DFT results

MgSnSe$_3$ in Fddd; hybrid DFT (HSE06); calculated least direct gap: 1.35 eV